crystal; symmetry; system; functional; remark; result
BeZn3S4; I-42m; -; AM05+U; doubtful: it includes the strain energy of another functional's geometry; energy relative to the P-43m structure -6.66 meV/atom
SrCu; R-3m; -; vdW-DF3-opt2; -; energy of formation -0.12 eV per atom
AlBr2; C2/m; cell parameters taken from GaBr2; HSE06+D3; -; computed smallest direct gap 4.533 eV
SrLaAu2P2; P-3m1; uniaxial strain ε = -3.6% along [11-20]; r2SCAN meta-GGA; -; "lattice constant a 4.300 Å; lattice constant c 8.671 Å; density 8.375 g/cm³; mean distance to the nearest neighbour 2.705 Å; shortest distance from La to its first shell of neighbours 3.180 Å; longest distance from La to its first shell of neighbours 3.344 Å"